Formula; Space group; System; Method; Remark; Result; measured
TaWTe4; P-6m2; -; rev-vdW-DF2; -; "lattice constant a 3.618 Å; lattice constant c 14.01 Å; density 9.154 g/cm³; mean distance to the nearest neighbour 2.771 Å"; -
ordered Hf₀.₅Ti₀.₅Ge; Amm2, No. 38; -; SCAN; -; calculated band gap 0.00 eV; -
MoSTe; R3m; -; WC; -; calculated band gap 0.31 eV; -
InAsS₂; P6̄m2, No. 187; -; HSE; -; calculated band gap 0.00 eV; -
AgScTe₂; P4/mmm, No. 123; at 1 GPa; r²SCAN; -; "density of states within about 0.2 eV of the Fermi level 0.349 states/eV per atom; mean Fermi velocity 4.901 10⁵ m/s"; -
V₂MnCoP₂; R3m, No. 160; -; PBE+U; doubtful; mean electron mass 0.57 electron masses; -
Cd₅Sn; R32, No. 155; ε_biax = +1% in the (0001) plane; GGA-PBEsol; -; strain normal to the (0001) plane -0.844 %; -
cubic aluminium nitride; F4̄3m, No. 216; -; GGA-PBEsol; -; bulk modulus 202 GPa; AlN (wurtzite, P63mc): bulk modulus = 210 GPa (300 K, adiabatic, derived from single-crystal stiffnesses)
In2NAs; P3m1; -1% biaxial strain in the (0001) plane; MACE-MPA-0 (machine-learned potential); -; volume 21.6 Å³ per atom; -
ordered Hf₀.₂₅Zr₀.₇₅O₂; C222, No. 21; (100)-plane biaxial strain: +3%, cell clamped out of plane; DFT-LDA; doubtful; hole mass (harmonic mean over directions) 1.248 m_e; -
ordered Hg₀.₅Zn₀.₅S; P6₃mc, No. 186; +4.5% shear, axes [11̄00] and [0001]; HSE06@PBE; -; calculated smallest direct gap 1.392 eV; -
α-tungstic oxide; P4/ncc, No. 130; -; PET-OMAD-S (machine-learned potential); -; energy relative to the P-421m structure 1.72 meV/atom; -
TaMoC₂; R3̄m, No. 166; ε_biax = +2.4% in the (101̄0) plane; r²SCAN; -; "density of states at the Fermi level 0.431 states/eV per atom; mean Fermi velocity 6.274 10⁵ m/s"; -
Sr₂RuNbO₆; P4/mmm, No. 123; -; SCAN; -; net moment 0.00 μB per atom; -
In₂GaSb₃; I4̄m2, No. 119; -; MACE-MPA-0 (machine-learned potential); -; lowest optical phonon at the zone centre (negative if imaginary) 44.83 cm⁻¹; -
Si₂CGe; P4̄m2, No. 115; ε_biax = +2% in the (001) plane; GGA-PBE; -; volume 15.6 Å³ per atom; -
AlCoGeN; P6̄m2, No. 187; at 1.5 GPa; GGA-PBE; -; density of states within about 0.2 eV of the Fermi level 0.493 states/eV per atom; -
Na₂Au; I4/mcm, No. 140; -; AM05; -; energy of formation -0.17 eV per atom; -
Ba2TiSnO6; P4mm; -1% biaxial strain in the (001) plane; rigid-ion Morse (force field); doubtful; "energy relative to the unstrained cell 2.269 meV/atom; mean in-plane stress, positive in tension -2.767 GPa"; -
MoAg; P-6m2; -; EAM (force field); -; bulk modulus 133 GPa; -
scandium monophosphide; P6₃/mmc, No. 194; -; MACE-MPA-0 (machine-learned potential); -; lowest optical phonon at the zone centre (negative if imaginary) 116.8 cm⁻¹; -
LaCoO3; Imma; -4.5% biaxial strain in the (010) plane; GGA-PBEsol; -; "density of states within about 0.2 eV of the Fermi level 0.529 states/eV per atom; spin polarisation near the Fermi level -44.77 %; largest spin moment on one atom 0.806 μB; energy relative to the unstrained cell 45.66 meV/atom; mean in-plane stress, positive in tension -15.83 GPa"; -
Hf₅C₂N₃; C2/m, No. 12; -; MACE-MPA-0 (machine-learned potential); -; "shear modulus (Hill average) 183.5 GPa; Young's modulus (Hill average) 454.3 GPa; Poisson's ratio (Hill average) 0.238; longitudinal speed of sound in a polycrystal 6.318 km/s; transverse speed of sound in a polycrystal 3.704 km/s; elastic Debye temperature 535.5 K"; -
PtNi₃Ge₂Si₂; Pm, No. 6; -; SevenNet-l3i5 (machine-learned potential); -; energy of formation -0.47 eV per atom; -
Zn₂SO; Cm, No. 8; +4.5% shear, axes [001] and [100]; GGA-PBEsol; -; calculated smallest direct gap 1.197 eV; -
In₃ScO₆; R3, No. 146; -; GGA-PBE; -; volume 13.1 Å³ per atom; -
Cd₂Zn₂PbGeO₈; Pmm2, No. 25; -; HSE06@PBE; -; calculated band gap 1.48 eV; -
Nb₃Ir₃SnGeSi₂; Pm, No. 6; -; PET-OMat-S (machine-learned potential); -; energy of formation -0.35 eV per atom; -
diamond cubic Si; Fd-3m; -; DFT-LDA; -; "Poisson's ratio (Hill average) 0.224; Vickers hardness (empirical estimate) 9.901 GPa; longitudinal speed of sound in a polycrystal 8.791 km/s; transverse speed of sound in a polycrystal 5.245 km/s; elastic Debye temperature 641.4 K"; Poisson's ratio = 0.22 (298 K), Knoop hardness = 1150 kgf/mm² (cubic, 298 K), longitudinal speed of sound = 8.929 km/s (298 K, quasi-isotropic), transverse speed of sound = 5.35 km/s (298 K, isotropic average from elastic moduli), Debye temperature = 647 K (calorimetric, low-temperature limit, T to 0 K)
Al₅InAsSb₅; Cm, No. 8; -; TPSS; -; calculated smallest direct gap 0.744 eV; -
SnReSe₄; P3̄m1, No. 164; -; GGA-PBE; -; net moment 0.15 μB per atom; -
BiSeI; Pnma; +1.6% uniaxial strain along [010], other dimensions held; DFT-LDA; -; mean electron mass 0.25 electron masses; -